Simulation summary

Calculations on Ni9Ge2As in P4/mmm with r2SCAN yield a lattice constant a of 3.537 angstrom and a lattice constant c of 10.61 angstrom.
With r2SCAN+rVV10, we obtain for Zn incorporated on the Mg sublattice in B$_4$Co$_4$MgSc in P4/mmm (1/4 substitution) a density of states within about 0.4 eV of the Fermi energy of 0.371 states/eV per atom.
Calculations on Sn incorporated on the Cd sublattice (6-fold site) in Au$_3$Cd$_5$ in C2/c (1/20 substitution) with optPBE-vdW (remark: doubtful) yield a substitutional energy of 0.42 eV.
Calculations on PRhSe in P2$_1$3 with HSE06 yield an optical transition energy (median) of 4.421 eV.